crystal; symmetry; case; theory; calculated smallest direct gap [eV]
SbBiSe2Te; -; sheet; HSE06; 1.613
InScSe3; P63/mmc; -; PBEsol0; 1.488
Cl6NbRb; -; 2D slab; HSE06@PBE; 3.804
S8Sn2TiZr; -; 2D slab, biaxially strained in plane by +1%; optB88-vdW; 0.176
Na2AuP; Cmcm; -0.5% uniaxial strain along [001]; GW (G0W0 from PBE); 0.576
BeIBr; Ima2; -2.4% biaxial strain in the (001) plane; HSE06@PBE; 5.419
cubic lead(II) titanate; Pm-3m; pressure: 5 GPa; HSE06; 2.743
Mg2HfZrO6; I4/m; -; HSE06@PBE; 3.656